| crystal | space group | case | theory | remark | result |
|---|---|---|---|---|---|
| rocksalt HfC(1 0 0) surface | Fm3̄m | - | DFT (r2SCAN) | on (100), O next to Hf, H to C and Hf | r2SCAN E_act for H₂O_ads dissociation 0.30 eV; r2SCAN TS energy for H₂O dissociation relative to the gas-phase molecule and clean surface -0.406 eV |
| Np1 Ru3 Y2(101̄2) surface | P6₃/mmc | - | DFT (r2SCAN) | on (10−12), O next to Y, H to Np, Ru and Y | r2SCAN E_act for H₂O_ads dissociation 0.21 eV; r2SCAN TS energy for H₂O dissociation relative to the gas-phase molecule and clean surface -0.793 eV |
| Th6Mn23-type Zr₆Fe₂₃(1 0 0) surface | - | - | DFT (r2SCAN) | on the Zr4Fe3 side of (100), nearest to Zr | r2SCAN E_act for H₂O_ads dissociation 0.15 eV; r2SCAN TS energy for H₂O dissociation relative to the gas-phase molecule and clean surface -0.725 eV |
| N2 V3(112̄3) surface | R3̄c | - | DFT (r2SCAN) | on (11−23), O next to V, H to N and V | r2SCAN E_act for H₂O_ads dissociation 0.10 eV |
| Ir1 Mn1 Zr1(0 0 1) surface | Imma | - | DFT (r2SCAN) | on the Zr side of (001), O next to Zr, H to Ir and Zr | r2SCAN E_act for H₂O_ads dissociation 0.20 eV; r2SCAN TS energy for H₂O dissociation relative to the gas-phase molecule and clean surface -0.94 eV; final-state energy for H₂O dissociation onto adjacent sites (r2SCAN) -2.32 eV |
| In4 Nd1 Ni1(0 1 0) surface | Cmcm | - | DFT (r2SCAN) | on (010), O next to Nd, H to In and Nd | r2SCAN E_act for H₂O_ads dissociation 0.66 eV; r2SCAN TS energy for H₂O dissociation relative to the gas-phase molecule and clean surface -0.232 eV; final-state energy for H₂O dissociation onto adjacent sites (r2SCAN) -1.11 eV |
| As1 Cu3 S4(1 1 1) surface | P4̄3m | - | DFT (r2SCAN) | on the Cu3As side of (111), O next to As, H to S | r2SCAN E_act for H₂O_ads dissociation 1.15 eV; DFT-r2SCAN reaction barrier for H₂O dissociation starting from the free molecule and clean surface 0.88 eV; final-state energy for H₂O dissociation onto adjacent sites (r2SCAN) 0.59 eV; r2SCAN TS energy for H₂O dissociation relative to the gas-phase molecule and clean surface 0.885 eV |
| C3 Ta2 Ti2(0 0 1) surface | C2/m | - | DFT (r2SCAN) | on (001), next to Ti | r2SCAN E_act for H₂O_ads dissociation 0.13 eV; r2SCAN TS energy for H₂O dissociation relative to the gas-phase molecule and clean surface -0.944 eV |
| Au1 Ba1 Ga2 Ge1(1 0 3) surface | I4mm | - | DFT (r2SCAN) | on the GaGe side of (103), O next to Ba, H to Ba and Ge | r2SCAN E_act for H₂O_ads dissociation 0.47 eV; r2SCAN TS energy for H₂O dissociation relative to the gas-phase molecule and clean surface -0.258 eV |
| Nb1 Ta1 W1(0 0 1) surface | Fmm2 | - | DFT (r2SCAN) | on the Ta side of (001), next to Ta | r2SCAN E_act for H₂O_ads dissociation 0.17 eV; final-state energy for H₂O dissociation onto adjacent sites (r2SCAN) -3.26 eV; r2SCAN TS energy for H₂O dissociation relative to the gas-phase molecule and clean surface -0.488 eV |
| C11b HfPd₂(1 1 0) surface | - | - | DFT (r2SCAN) | on (110), O next to Hf, H to Hf and Pd | r2SCAN E_act for H₂O_ads dissociation 0.26 eV; r2SCAN TS energy for H₂O dissociation relative to the gas-phase molecule and clean surface -0.78 eV; final-state energy for H₂O dissociation onto adjacent sites (r2SCAN) -2.21 eV |
| Ge4 Li4 Pr3(1 2 1) surface | Immm | - | DFT (r2SCAN) | on (121), O next to Li and Pr, H to Ge, Li and Pr | r2SCAN E_act for H₂O_ads dissociation 0.20 eV; r2SCAN TS energy for H₂O dissociation relative to the gas-phase molecule and clean surface -0.719 eV |
| N5 Zr6(1 3 1) surface | C2/m | - | DFT (r2SCAN) | on (131), nearest to Zr | r2SCAN E_act for H₂O_ads dissociation 0.22 eV; r2SCAN TS energy for H₂O dissociation relative to the gas-phase molecule and clean surface -0.529 eV |
| VPd5 | Cmmm | (010) surface | DFT (r2SCAN) | on (010), next to Pd | r2SCAN E_act for H₂O_ads dissociation 1.01 eV; DFT-r2SCAN reaction barrier for H₂O dissociation starting from the free molecule and clean surface 0.67 eV; final-state energy for H₂O dissociation onto adjacent sites (r2SCAN) 0.20 eV; r2SCAN TS energy for H₂O dissociation relative to the gas-phase molecule and clean surface 0.674 eV |
| C3 N2 Ti8(011̄2) surface | R3̄m | - | DFT (r2SCAN) | on the Ti2C side of (01−12), nearest to Ti | r2SCAN E_act for H₂O_ads dissociation 0.03 eV; r2SCAN TS energy for H₂O dissociation relative to the gas-phase molecule and clean surface -0.901 eV |